According to r2SCAN, PbCs2Br4 (C2/m) has a shortest Pb–neighbor distance in the first coordination shell of 3.025 angstrom and a distance from lead to the furthest atom in its first coordination sphere of 3.070 angstrom.
At the PBEsol level, Ag2PbBr4 (C2/m) shows a shortest Pb–neighbor distance in the first coordination shell of 3.013 angstrom and a distance from lead to the furthest atom in its first coordination sphere of 3.021 angstrom.
According to r2SCAN, Ti3Pb2O8 (C2/m) has a shortest Pb–neighbor distance in the first coordination shell of 2.293 angstrom and a distance from lead to the furthest atom in its first coordination sphere of 2.347 angstrom.
At the HSE06 level, Sn2CdPbSe4 (C2/m) shows a shortest Pb–neighbor distance in the first coordination shell of 3.054 angstrom and a distance from lead to the furthest atom in its first coordination sphere of 3.063 angstrom.